Be2HgSSe2 [Cmc21] by vdW-DF3-opt2 => volume 19 Å³ per atom
IrTi2 [I4/mmm] by DFT (PBEsol) => formation energy -0.7 eV per atom